DFT results

## KSrHfBiO6 (No. 216), +1.5% isotropic strain within the (111) plane
GLLB-SC results
calculated E_gap: 2.74 eV